BiSr$_{2}$RbO$_{5}$ (space group Immm, #71) by r2SCAN+rVV10 -> bulk modulus B$_{0}$ 91 GPa
AlTcV (space group I4mm, #107) by DFT (r2SCAN) -> maximum atomic magnetic moment μ$_{max}$ 1.01 μB, μ_0M_s 0.00 T, absolute DOS spin polarization at E$_{F}$ 0.00 %, energy advantage of parallel spin alignment over the best alternative arrangement -44 meV per magnetic atom
BiGa$_{2}$Sb (space group I$\bar{4}$2d, #122) by r2SCAN+rVV10 -> bulk modulus B$_{0}$ 50 GPa
InPt$_{7}$Ca$_{2}$P$_{3}$(118) surface (space group I$\bar{4}$m2, #119) by DFT (r2SCAN) -> surface energy σ 1.20 J m⁻²